monoclinic HfO2 in P21/c, S on O's site next to Ta on Hf's site, charge -1, spin 1, on the O site with 3 Hf at a mean 2.08 Å, about C1 symmetry, nucleus: Hf with 6 O at 2.04 to 2.34 Å and 1 S at 2.37 Å, 4.41 Å from the atom with the most spin
functional: DD-PBE0 on HSE06 geometries
remark: hardly checked against measurements for such a metal; the isotropic part lacks core polarization
isotropic hyperfine coupling constant of ¹⁷⁷Hf: 10.7 MHz
axial part (A∥ − A$_{iso}$)/2 of the ¹⁷⁷Hf hyperfine tensor: 0.57 MHz